{"compound": "4H-CSi", "space_group": "P6_3mc", "system": "defect pair of a scandium substitutional on silicon and a chlorine substitutional on carbon, 4H polytype, charge -2, on the C site with 4 Si at 1.88 to 1.90 Å and the Si site with 4 C at 1.88 to 1.89 Å, atom: Sc with 3 C at 2.07 to 2.14 Å and 1 Cl at 2.31 Å, part of the defect", "method": "r²SCAN ΔSCF", "remark": "such values missed their lab check, which had only other elements; less sure, as charge may have moved towards the hole", "core-level Sc 2p binding-energy shift (relative to Sc on Si's site at charge -1) [eV]": 0.06, "final-state (screening) part of the Sc 2p shift (relative to Sc on Si's site at charge -1) [eV]": -0.39}